Q: What does r2SCAN+rVV10 give for Rb4Cd3SnCl12 (Im-3m)?
A: The computed energy gap including spin-orbit interaction is 2.28 eV.

Task: estimate the r2SCAN meta-GGA result for Mg$_{2}$SrSi (P4/nmm, tetragonal).
Answer: interband part of Im ε(ω) at a photon energy of 0.5 eV 7.9, interband part of Im ε(ω) at a photon energy of 0.75 eV 15, interband part of Im ε(ω) at a photon energy of 1 eV 13, interband part of Im ε(ω) at a photon energy of 1.25 eV 15, interband part of Im ε(ω) at a photon energy of 1.5 eV 13 and interband part of Im ε(ω) at a photon energy of 2 eV 26